Simulation summary

Within HSE06, MgZn₃Se₂Te₂ (space group P3m1) (+1.6% biaxial strain parallel to (0001)) is found to have a theoretical direct band gap of 1.709 eV. Within HSE06@PBE, YAlO3 (space group R-3c) (+1.12% shear strain between [0001] and [1-100]) is found to have a theoretical direct band gap of 6.976 eV.